According to r2SCAN meta-GGA, Nb8Au(100) (I4/mmm) (9.7-Å-thick slab) has an electronic DOS in a window of about ±0.2 eV centered on the Fermi energy of 1.203 states/eV per atom. According to HSE06 hybrid DFT, diindium selenide(001) (C2/m) (12.2-Å-thick slab) has a calculated minimum direct energy gap of 0.628 eV. According to r2SCAN meta-GGA, germanium at the aluminum position in Sr3TaAl2O9 (P-3m1) (1 out of 6) has a unit-cell edge length a of 5.459 Å, a c-axis length of 6.716 Å, a mean distance between the dopant and its 6 nearest neighbours of 1.896 Å and a relative change in mean atomic volume of 0.062 %. According to vdW-DF-cx, Fe2Co5Ni5 (C2/m) has an electronic DOS in a window of about ±0.4 eV centered on the Fermi energy of 1.084 states/eV per atom, a spin polarization P close to the Fermi level of -57.79 % and a max. atomic spin moment ms of 2.713 Bohr magnetons. According to SevenNet-0 (machine-learned potential), tin at the germanium position in Ba2Mg6Ge3 (P31m) (1 out of 9) has a substitutional energy of 0.0 eV. At the r2SCAN meta-GGA level, a neutral vacant gallium site in chromium gallium carbide (R-3m) (28-atom supercell, elemental reference states) (remark: doubtful: it includes the strain energy of another functional's geometry) shows a defect formation enthalpy ΔHf of 1.2 eV. According to r2SCAN meta-GGA, CaMgGa2Al(100) (I-4m2) (6.4-Å-thick slab) has a mean nearest-neighbour (NN) spacing of 2.678 Å, an extent of the slab's atomic coordinates along the surface normal of 4.490 Å and a closest atom–atom distance of 2.471 Å. At the vdW-DF-cx level, LaPt(110) (Fm-3m) (8.4-Å-thick slab) shows an electronic DOS in a window of about ±0.2 eV centered on the Fermi energy of 0.668 states/eV per atom. At the HSE06 hybrid DFT level, FeSeS (P21/c) shows a calculated max. energy gap near EF of 2.243 eV and a calculated HOMO-LUMO gap of 2.243 eV. According to HSE06 hybrid DFT, Pt2AuZn7(11-20) (P3m1) (6.4-Å-thick slab) has a calculated Eg of 0.0 eV. According to r2SCAN meta-GGA, H substituting for O (site 2 of 3) in Ag6Mo2O7F3Cl (P3m1) (1 in 14) has a substitutional energy of 3.3 eV. At the r²SCAN+rVV10 level, indium at the silicon position (site 4 of 7) in MoSi7C8 (P3m1) (doped with 14.3% indium) shows an electronic DOS in a window of about ±0.4 eV centered on the Fermi energy of 0.160 states/eV per atom. According to DFT (PBEsol), the (11-20) surface of CoCuIn3 (P3m1) (8.8 Å film) has an electronic DOS in a window of about ±0.2 eV centered on the Fermi energy of 0.557 states/eV per atom. According to r2SCAN meta-GGA, MgScPt(001) (Pnma) (4.1-Å-thick slab) has a calculated Eg of 0.0 eV. At the DFT (PBEsol) level, BaAu2SiSe4 (I222) shows a volume of 26 Å³/atom. According to DFT-LDA, TaRh3 (R-3m) has a calculated Eg of 0.0 eV.